Simulation summary

CoNi4Cu3 (space group P3m1) by DFT (PBEsol) → lattice constant a 2.465 Å, lattice constant c 16.31 Å, density 9.370 g/cm³, mean distance to the nearest neighbour 2.447 Å, shortest distance between two atoms 2.418 Å
KSbZn (space group No. 187) by DFT (r2SCAN) → lattice constant a 4.510 Å, lattice constant c 5.368 Å
MnTe2 (space group Cmcm), Nb substituting for Mn, 1 in 8 by rVV10 → lattice constant a 3.869 Å, lattice constant b 6.521 Å, lattice constant c 12.76 Å, mean distance from the doped site to its 6 nearest neighbours 2.821 Å, change in volume per atom 0.772 %
Ag2CuSnS4 (space group I-4), Bi substituting for Sn, 1 in 4 by DFT (r2SCAN) → lattice constant a 5.723 Å, lattice constant c 10.96 Å, mean distance from the doped site to its 4 nearest neighbours 2.573 Å, change in volume per atom 1.164 %
cobalt tellurite (CoTeO3) (space group No. 62) by hybrid DFT (HSE06) (remark: not the ground state) → lattice constant a 6.017 Å, lattice constant b 7.522 Å, lattice constant c 5.352 Å, density 6.431 g/cm³, mean distance to the nearest neighbour 1.942 Å, mean distance from Co to its 6 nearest neighbours 2.168 Å
Cd4HgS4Te (space group No. 8) by hybrid DFT (HSE06) → lattice constant a 14.11 Å, lattice constant b 4.269 Å, lattice constant c 10.43 Å, density 5.518 g/cm³, mean distance to the nearest neighbour 2.579 Å, β of the conventional cell 119.8 °
C4Hf8N3 (space group No. 12) by DFT (r2SCAN) → lattice constant a 9.161 Å, lattice constant b 9.179 Å, lattice constant c 6.481 Å
zirconium orthosilicate (ZrSiO4) (space group No. 141), yttrium atom occupying a zirconium lattice site (Y_Zr), on 1 of 8 sublattice sites by DFT (r2SCAN) → lattice constant a 6.663 Å, lattice constant c 6.010 Å, mean distance from the doped site to its 8 nearest neighbours 2.311 Å, change in volume per atom 1.560 %
MoNi3Ru4 (space group No. 25), manganese atom occupying a ruthenium lattice site (Mn_Ru) (next to 4 Mo, 4 Ni and 4 Ru), on 1 of 16 sublattice sites by DFT (PBEsol) → lattice constant a 2.669 Å, lattice constant b 8.326 Å, lattice constant c 4.491 Å, mean distance from the doped site to its 12 nearest neighbours 2.586 Å, change in volume per atom -0.697 %
ReS4W (space group No. 59) by r2SCAN+rVV10 → lattice constant a 3.153 Å, lattice constant b 12.40 Å, lattice constant c 5.498 Å, density 7.696 g/cm³, mean distance to the nearest neighbour 2.384 Å, mean spacing of the layers 6.201 Å
As2GaIn2P (space group No. 156), tin atom occupying an indium lattice site (Sn_In) (site 3 of 4), on 1 of 12 sublattice sites by DFT (r2SCAN) → lattice constant a 4.190 Å, lattice constant c 20.43 Å, mean distance from the doped site to its 4 nearest neighbours 2.576 Å, change in volume per atom 0.945 %
body-centered cubic gold, germanium at a substitutional site (Ge_Au), on 1 of 32 sublattice sites by DFT (r2SCAN) → lattice constant a 3.277 Å, mean distance from the doped site to its 8 nearest neighbours 2.775 Å, change in volume per atom -0.133 %